First-principles data

| crystal | space group | system | functional | remark | result |
|---|---|---|---|---|---|
| CaPd4Ge2 | P42/mnm | - | HSE06 | - | density of states within about 0.4 eV of the Fermi level 0.373 states/eV per atom |
| BaIrRh2In4 | #12 | - | GGA-PBEsol | - | density of states within about 0.4 eV of the Fermi level 0.548 states/eV per atom |
| La2Ir5B4 | #69 | neutral iridium vacancy (site 1 of 3), simulation box of 33 atoms | r²SCAN | - | density of states within about 0.4 eV of the Fermi level 0.253 states/eV per atom |
| TiSbTe | #12 | neutral antimony vacancy, simulation box of 30 atoms | HSE06 | - | density of states within about 0.4 eV of the Fermi level 0.283 states/eV per atom |
| D019 Co3Pt | #194 | - | LDA | - | density of states within about 0.4 eV of the Fermi level 0.969 states/eV per atom; spin polarisation near the Fermi level -46.54 %; largest spin moment on one atom 1.704 μB |
| AgCu2 | I4/mmm | neutral Ag vacancy, 27-atom cell | WC | - | density of states within about 0.4 eV of the Fermi level 0.279 states/eV per atom |
| WSTe | #216 | bromine-for-sulfur substitution, 1/16 substitution | vdW-DF2 | doubtful: the cells may differ in a second way, such as a distortion that only some of them made, so their differences needn't come from the stated change | density of states within about 0.4 eV of the Fermi level 0.655 states/eV per atom |
| Pt2AgSn4 | R-3m | - | EV93 | - | density of states within about 0.4 eV of the Fermi level 0.350 states/eV per atom |